We ran r²SCAN+rVV10//rev-vdW-DF2 on HCO on the Al/Co-terminated (110) surface of CoAl at an initial Al(CH3) coverage of 3.3 nm⁻² (0.91 nm² cell) (remark: the same calculation in rev-vdW-DF2 missed its lab check on clean surfaces; the slab's lower magnetic state isn't used) and found that its formation energy E_f with respect to gaseous CH4, H2O and H2 is 0.83 eV and its adsorption energy penalty vs. the clean surface (positive = weaker binding) is -0.04 eV. When CH2CCHC on θ-CuAl2(101), Al/Cu termination is calculated with RPBE//rev-vdW-DF2 (remark: the same calculation in rev-vdW-DF2 missed its lab check), the ΔE_f [CH4(g)/H2(g) reference] is 6.86 eV. When Ni(CO)* on CO-precovered Ni-terminated δ-Ni2Si(100) (cell axes ordered b < a < c, 5.7 CO per nm²) (1.05 nm² cell) is calculated with optB88-vdW//rev-vdW-DF2 (remark: the same calculation in rev-vdW-DF2 missed its lab check on clean surfaces), the E_form using solid Ni and CH4, H2O and H2 gases as references is 0.95 eV and the adsorption energy penalty vs. the clean surface (positive = weaker binding) is 0.12 eV. We ran rev-vdW-DF2 on adsorbed AlClI3 on Al-terminated Ni2Al3(10-11) (remark: this method missed its lab check; an adsorbate has partly split; some starts fell apart, so it may be short-lived) and found that its E_form using solid Al and HCl, HI and H2 gases as references is -7.18 eV. We ran RPBE//rev-vdW-DF2 on Hf(HI)NI3 on the Hf/N-terminated (100) surface of HfN (remark: the same calculation in rev-vdW-DF2 missed its lab check) and found that its E_form using solid Hf and HI, NH3 and H2 gases as references is -6.60 eV. We ran HSE06 on an interstitial N2 molecule in amorphous Ga-Zn oxide (Ga:Zn = 1:1) (at a site beside a void where it rests at charge 0 as an N2 molecule, with N bonded to Zn at 2.42 Å, and N bonded to no metal, Fermi level at the conduction band minimum, against N2 gas) (remark: a learned potential made the glass; not checked against measurements; without dispersion; one site in one model) and found that its formation energy of the defect in the 0 charge state is 0.96 eV. We ran r2SCAN on Ga vacancy point defect near the junction of GaN(0001) and Al0.25Ga0.75N lattice-coherent with it in the plane (3.6 Å into the GaN from interface 1, the Ga face, (0001), of GaN against Al0.25Ga0.75N, at a site bonded to 4 N, Fermi level at the VBM of GaN, against α-Ga) (remark: one site in one model; the defect moves or rebonds away from this site; not checked against measurements) and found that its formation energy, charge state +3 is 7.06 eV and its formation energy, charge state +2 is 7.44 eV. We ran r²SCAN+rVV10//rev-vdW-DF2 on CHC(CF3)(O)O adsorbed on the Ir (100) facet (remark: the same calculation in rev-vdW-DF2 missed its lab check) and found that its E_f (vs. CH4(g), H2O(g), HF(g), H2(g)) is 5.13 eV. We ran optB88-vdW//rev-vdW-DF2 on CHN(CH)CHCHN on the Co/Si-terminated (110) surface of CoSi2 (remark: the same calculation in rev-vdW-DF2 missed its lab check) and found that its formation energy E_f with respect to gaseous CH4, NH3 and H2 is 5.27 eV. We ran rev-vdW-DF2 on cyclo[C(CH2)CCHCHCH] adsorbed on Si-terminated PtSi(011) (axes b < a < c) precovered with 15.8 Si per nm² (1.58 nm² cell) (remark: this method missed its lab check on clean surfaces; the surface itself rearranges; the search may have missed a lower arrangement of the layer) and found that its ΔE_f [CH4(g)/H2(g) reference] is 5.86 eV and its adsorption energy penalty vs. the clean surface (positive = weaker binding) is -0.27 eV. When a vacancy on the Ga site near the interface of SiO2 on both polar surfaces of Al0.25Ga0.75N (5.8 Å into the Al0.25Ga0.75N from interface 1, the metal face, (0001), of Al0.25Ga0.75N against SiO2, at a site bonded to 4 N, Fermi level at the VBM of Al0.25Ga0.75N, against α-Ga) is calculated with r2SCAN (remark: one site in one model; a broken-symmetry spin state; not checked against measurements), the formation energy, charge state +1 is 7.23 eV and the formation energy, charge state 0 is 7.37 eV. We ran r²SCAN+rVV10//rev-vdW-DF2 on CH3CH(CH3)NC(CH3)N adsorbed on Al/Ni-terminated NiAl(110) precovered with 12.8 Al per nm² (0.94 nm² cell) (remark: the same calculation in rev-vdW-DF2 missed its lab check on clean surfaces; the surface itself rearranges) and found that its formation energy E_f with respect to gaseous CH4, NH3 and H2 is 3.26 eV and its adsorption energy penalty vs. the clean surface (positive = weaker binding) is -0.74 eV. When interstitial iron near the Si(001)/SiO2 interface (model 2) (1.5 Å into the Si from interface 1, bonded to 4 O at charge +2, bonded to 6 Si at charge -2, Fermi level at the VBM of Si, against bcc Fe) is calculated with HISS (remark: one site in one model; includes a wider rearrangement of the stack; the defect moves or rebonds away from this site; a hybrid's energy for a metal is a doubtful reference; not checked against measurements), the formation energy, charge state 0 is 2.07 eV. We ran optB88-vdW//rev-vdW-DF2 on SiHI2 on Si-terminated C54 TiSi2(111) with preadsorbed CH3CH(CH3)O (4.4 nm⁻²) (1.36 nm² cell) (remark: the same calculation in rev-vdW-DF2 missed its lab check on clean surfaces; the surface itself rearranges; the layer rearranges into a higher form than its reference, and a lower one may exist; the layer has a lower arrangement that the search missed; the search may have missed a lower arrangement of the layer) and found that its formation energy E_f with respect to gaseous HI, SiH4 and H2 is -0.77 eV and its adsorption energy penalty vs. the clean surface (positive = weaker binding) is 1.72 eV. When an O interstitial near the Al2O3/Al0.25Ga0.75N(0001) interface (5.9 Å into the Al0.25Ga0.75N from interface 1, the Ga face, (0001), of Al0.25Ga0.75N against Al2O3, bonded to 1 Al + 3 Ga at charge +2, bonded to 1 Al + 2 Ga at charge -2, Fermi level at the VBM of Al0.25Ga0.75N, against O2 molecules) is calculated with HISS (remark: one site in one model; includes a wider rearrangement of the stack; the defect moves or rebonds away from this site; not checked against measurements), the formation energy, charge state +2 is -2.80 eV and the formation energy, charge state +1 is -0.82 eV. We ran r2SCAN on a Si vacancy near the interface of HfO2/SiO2 on (110)-oriented Si (2.7 Å into the Si from interface 4, the lower (110) face of Si against SiO2, at a site bonded to 4 Si, Fermi level at the VBM of Si, against Si) (remark: one site in one model; a nearby site is lower; a lower state of another sort isn't counted; not converged with the cell's size; not checked against measurements) and found that its formation energy, charge state +2 is 3.20 eV and its formation energy, charge state +1 is 3.04 eV.